First-principles data

PBE predicts that PdCuCo4 in P4/mmm has a spin polarization near the Fermi level of -78.16 % and a largest on-site spin moment of 1.902 μ_B.